{"compound": "ordered K0.5Na0.5Y2CuS4", "space_group": "#38", "method": "GGA-PBE", "remark": "doubtful: it includes the strain energy of another functional's geometry", "excess enthalpy over a mechanical mixture of Cmcm KY2CuS4 and Cmcm NaY2CuS4 [meV per atom]": 1.924}